DFT results

Within PBEsol on rescaled r2SCAN geometries, the Mo_Ru + N_i defect complex in ruthenium metal [P6_3/mmc, no. 194] (supercell size: 96 sites) (remark: not checked against measurements; only an order of magnitude, with no vibrational entropy) is found to have a log10 of the equilibrium pairing constant (the pairs' concentration over the product of the lone atoms', all per host atom, in dilute solution at 100 °C) of 6.4 and a log10 of the equilibrium pairing constant (the pairs' concentration over the product of the lone atoms', all per host atom, in dilute solution at 400 °C) of 3.9. Within ωB97X-D3(BJ), the gas-phase protolysis NiCp2 + CH3SH → Ni(CH3S)Cp + CpH is found to have a Ni-S distance (new bond in the first product) of 2.13 Å, a Ni-S Mayer bond order (new bond in the first product) of 1.15, a Hirshfeld charge on the Ni in the first product of 0.22 e, a H-C distance (new bond in the second product) of 1.11 Å and a H-C Mayer bond order (new bond in the second product) of 0.92. A N antisite on the B site neighboring B-site Si in h-boron nitride [P6_3/mmc, no. 194] (+1 charge state, lattice parameters fixed at experimental values) was studied in r²SCAN, where its Bader charge of N (one atom 0.8 Å from the defect's centre) equals -1.54 e, its Bader charge of N (one atom 1.4 Å from the defect's centre) equals 0.02 e, its Bader charge of N (one atom 1.9 Å from the defect's centre) equals -1.48 e, its Bader charge of N (one atom 2.0 Å from the defect's centre) equals -2.26 e, its Bader charge of B (mean over 2 atoms 2.2 Å from the defect's centre) equals 2.21 e and its Bader charge of N (one atom 2.6 Å from the defect's centre) equals -1.46 e. Within HISS, In-site Pt in cubic indium(III) phosphide [F-43m, no. 216] (net spin moment: 2 μB for charge +1, 3 μB for charge 0) (remark: the spin is unsure) is found to have a mass-weighted displacement ΔQ between the charge states (+1/0) of 2.21 amu^½ Å and a largest displacement of an atom between the charge states (+1/0) of 0.11 Å. Within GGA-PBEsol, the band of the O-H stretch of weakly hydrogen-bonded OH bonded to Si (the 2nd highest in wavenumber of 3 such; one mode per cell) at the reacting site after the step Hf-O-H* + ZrCl4 → Hf-O-ZrCl3* + HCl (earlier: HfCl4 binds at O-H and loses Cl as HCl, then H2O replaces the grafted group's Cl with OH, releasing HCl (three times)) on α-cristobalite SiO2(101) with 4.9 single silanols per nm² (1.6 nm² cell) (remark: the product may have lower forms) is found to have a mean length of the stretching bonds of 0.981 Å. An In atom (bonded to 6 O; 2.40 Å from the defect) at interstitial H (charge +1; as a hydroxyl; nearest metals Ga at 2.3 Å, In at 2.4 Å, Ga at 2.5 Å, In at 2.7 Å and Ga at 2.8 Å) in amorphous indium gallium oxide with an atomic In:Ga ratio of 1:5 was studied in HSE06 on r2SCAN geometries (remark: such values missed their lab check, which had only other elements; a learned potential made the glass; the sign means little, as η is near 1), where its quadrupole coupling C_Q of ¹¹⁵In equals -246 MHz. Within PBEsol + Landauer transport, the bcc V(110) / bcc W(110) junction (listed from the bottom up, matched at 9:8 surface cells, strained by up to 0.1%, each crystal's close-packed rows turned from the last one's by 19°) (remark: the same calculation in r2SCAN missed its lab check; an idealized interface; its magnetic state is unsure) is found to have a specific resistance of one spin channel alone (spin up) of 2.58 fΩ m² and a specific resistance of one spin channel alone (spin down) of 2.58 fΩ m². Si on Hf's site next to W on Hf's site in monoclinic HfO2 [P21/c] (charge +1, spin 1/2, about C1 symmetry, nucleus: O with 1 W at 1.99 Å and 2 Hf at 2.10 to 2.14 Å, 1.99 Å from the atom with the most spin) was studied in r2SCAN on HSE06 geometries (remark: in a test radical the isotropic part was over 25% off the all-electron value), where its isotropic ¹⁷O hyperfine coupling a equals -2.62 MHz and its axial ¹⁷O hyperfine coupling b (A∥ = a + 2b) equals -5.43 MHz. C trapped at a vacancy of Si in ZrSi2 [Cmcm] (the lowest of the inequivalent Si sites, C next to 2 Si) was studied in r²SCAN, where its shortest C-Si distance equals 2.01 Å and its distance of C from the nearest ideal Si site (a vacated one) equals 0.34 Å. Within r²SCAN, Pt-site Cu in platinum dialuminide [Fm-3m, no. 225] (remark: not checked against measurements) is found to have a solution energy (against bulk Cu and bulk Pt) of 2.27 eV. Within r2SCAN ΔSCF, As-site O neighboring Ga-site Sn in zinc-blende gallium(III) arsenide [F-43m, no. 216] (charge 0, atom: Sn with 3 As at 2.67 Å and 1 O at 2.99 Å, part of the defect) (remark: such values missed their lab check, which had only other elements; one k-point can split like atoms by about 0.3 eV) is found to have a core-level Sn 3d binding-energy shift (relative to Sn on Ga's site at charge +1) of -1.18 eV, an initial-state part of the Sn 3d shift (relative to Sn on Ga's site at charge +1) of -1.19 eV and a final-state (screening) part of the Sn 3d shift (relative to Sn on Ga's site at charge +1) of 0.01 eV. Ga-site Be neighboring Ga-site Si in β-gallium(III) oxide (charge +1, spin 1/2, on the Ga site with 4 O at a mean 1.84 Å and the Ga site with 4 O at a mean 1.84 Å, about Cs symmetry, nucleus: O with 1 Be at 2.04 Å and 2 Ga at 2.06 Å, with the most spin) was studied in HSE, where its isotropic ¹⁷O hyperfine coupling a equals -51.2 MHz, its axial ¹⁷O hyperfine coupling b (A∥ = a + 2b) equals -134 MHz, its quadrupole coupling eQVzz/h of ¹⁷O equals -14.2 MHz, its field-gradient asymmetry η equals 0.00, its net spin on the atom (in its Voronoi cell) equals 0.919 electrons and its net s spin on the atom (in its PAW sphere) equals 0.013 electrons. the dissociation of adsorbed Si3H8 into adsorbed SiH3SiH2SiH2 and adsorbed H on the Si-terminated (011) surface of PtSi (b < a < c setting) precovered with 5.1 F per nm² (slab cell with a surface area of 1.58 nm²) was studied in harmonic transition-state theory on r2SCAN+rVV10//rev-vdW-DF2 (remark: the same calculation in rev-vdW-DF2 missed its lab check on clean surfaces' barriers; it may split as it lands), where its log10 of the forward rate constant in s⁻¹ (200 °C) equals 8.0, its log10 of the forward rate constant in s⁻¹ (300 °C) equals 8.7 and its log10 of the forward rate constant in s⁻¹ (400 °C) equals 9.1. The ligand transfer F* + Si(CH3)4 → CH3* + SiF(CH3)3, which hands CH3 to a top Hf atom (originally bonded to 6 F) on HfF4 (-111) (1.78 nm² slab cell) was studied in transition-state theory on HSE06-D3(BJ)//r2SCAN+rVV10 (remark: r2SCAN+rVV10 missed its lab check on barriers), where its log10 of the rate constant of crossing the barrier in s⁻¹ (from the adsorbed state, 150 °C) equals -4.9, its log10 of the rate constant of crossing the barrier in s⁻¹ (from the adsorbed state, 250 °C) equals -1.6 and its log10 of the rate constant of crossing the barrier in s⁻¹ (from the adsorbed state, 350 °C) equals 0.6. N-site O neighboring a missing N atom in β-silicon nitride (N sites with 3 Si ligands, mean bond length 1.73 Å, and 3 Si ligands, mean bond length 1.74 Å, net spin moment 0 μB when the charge is -2 and 1 μB when it is -3) was studied in r²SCAN (remark: such values missed their lab check), where its relaxation energy (charge -2, from the geometry of charge -3) equals 0.99 eV, its Huang Rhys factor (charge -2, from the geometry of charge -3) equals 25, its effective phonon energy (charge -2, along the -2/-3 configuration coordinate) equals 34 meV, its relaxation energy (charge -3, from the geometry of charge -2) equals 0.97 eV, its Huang Rhys factor (charge -3, from the geometry of charge -2) equals 22 and its effective phonon energy (charge -3, along the -2/-3 configuration coordinate) equals 37 meV. O-vacancy defect in an a-Sn-Zn-O film composition of Sn:Zn = 1:2 (atomic) (E_F − E_CBM = 0, Δμ = 0 with respect to ½O2) was studied in HISS (remark: a learned potential made the glass; not checked against measurements; some of its traps are shallow in r2SCAN, and may ionise in a larger cell), where its standard deviation over sites of the formation energy (charge 0) equals 0.39 eV.